Calculated properties

When monoclinic CeTaO4 (space group P21/c) is calculated with r2SCAN+U (remark: without LO-TO splitting), the maximum zone-center phonon frequency (no LO-TO splitting) is 864 cm-1.